DFT results

With HSE06, we obtain for W6Ni7 [R-3m] a mean density of states in a window of roughly ±0.4 eV centred on E<sub>F</sub> of 0.700 states/eV per atom. Calculations on the neutral V<sub>La</sub> defect in LaYS<sub>2</sub> [R-3m, No. 166] (28-atom cell, chemical potentials of the pure elements) with HSE06 (remark: doubtful: it includes the strain energy of another functional's geometry) yield a formation enthalpy of 1.70 eV. With r2SCAN, we obtain for Ga<sub>4</sub>Al<sub>2</sub>BP<sub>7</sub> [R3m, No. 160] a lattice parameter a of 3.779 Å and a c-axis lattice parameter of 65.03 Å. Calculations on VWCo<sub>2</sub>Ge<sub>2</sub> [Pmn2<sub>1</sub>, No. 31] with PBEsol yield a volume of 12.7 Å³ per atom. With PET-OMAD-S (machine-learned potential), we obtain for Zr<sub>6</sub>InC [R-3, No. 148] a Hill shear modulus of 49.75 GPa, a VRH-averaged elastic modulus E of 128.5 GPa, an elastic constant C<sub>11</sub> of 169.7 GPa, an elastic constant C<sub>12</sub> of 71.41 GPa, an elastic constant C<sub>13</sub> of 67.01 GPa and an elastic constant C<sub>33</sub> of 176.0 GPa. With r2SCAN, we obtain for the Cd<sub>In</sub> defect in Bi<sub>3</sub>InSe<sub>6</sub> [Cmc2<sub>1</sub>, No. 36] (1/4 substitution) a lattice parameter a of 11.68 Å, a b-axis length of 14.61 Å, a c-axis lattice parameter of 6.924 Å, an average bond length at the dopant site (4 nearest neighbors) of 2.648 Å and a relative change in volume per atom of 1.601 %. With r2SCAN, we obtain for the (110) surface of PtNi2CuAl4 [P4mm] (8.2 Å film) an average nearest-neighbor distance of 2.481 Å, a distance between the top and bottom atomic planes of the slab of 6.550 Å and a minimum nearest-neighbour distance of 2.373 Å. Calculations on the Sn<sub>V</sub> defect in TiVMo<sub>6</sub> [P4/mmm, No. 123] (1/4 substitution) with rev-vdW-DF2 yield a mean density of states in a window of roughly ±0.4 eV centred on E<sub>F</sub> of 0.734 states/eV per atom. With PET-OMat-S (machine-learned potential), we obtain for IrRh2In3 [Cmmm] a formation energy per atom of -0.29 eV/atom. Calculations on Ba<sub>3</sub>Sc<sub>4</sub>O<sub>9</sub> [R-3m, No. 166] with LDA yield a m<sub>h</sub>* (harmonic average over directions) of 1.171 m₀. Calculations on a sheet of Cu<sub>2</sub>MoSe<sub>4</sub> [I-42m, No. 121] (1-layer) with HSE12s yield a valence band maximum below the vacuum level of 5.94 eV. With PET-OMAD-S (machine-learned potential), we obtain for SbTeSe [C2/m, No. 12] (remark: without LO-TO splitting) a top zone-centre optical mode of 205 cm-1.